DFT results

We ran r2SCAN meta-GGA on Mg at the Σ3 (111)[1-10] symmetric tilt grain boundary in bcc Mo (substituting on the most compressed Mo site, one solute atom per 0.69 nm²) (remark: this method missed its lab check) and found that its ΔE_seg (bulk Mo substitutional reference, negative = exothermic segregation) is 0.26 eV.